Calculated properties

| formula | case | functional | Bader effective charge of nitrogen in the ground state [e] | net Bader charge of the core-ionized nitrogen atom, core-hole charge included [e] | adsorbate's uptake of Bader electrons in response to core ionisation (overstates the charge transfer) |
|---|---|---|---|---|---|
| pristine Ir(111) | N atom (bonded to 2 H and N, and to Ir of the surface; one of 2 alike) of intact adsorbed N2H4, coverage = 0.98/nm2 | r2SCAN on r2SCAN+rVV10 geometries | -0.79 | -1.00 | 0.70 |